Calculated properties

Nb2VPt [P42/mmc], spins ferromagnetic by optB86b-vdW -> magnetic moment 0.1 μB/atom
Pu2SOBr2 [P-4m2] by HSE12s -> magnetic moment 1.7 μB/atom
TlCrF6 [R-3], (0001)-plane biaxial strain: +1.5% by r²SCAN+rVV10 -> magnetic moment 0.4 μB/atom
Cr2AgSe4 [Fd-3m], moments at tetrahedral angles by PBEsol -> magnetic moment 0.0 μB/atom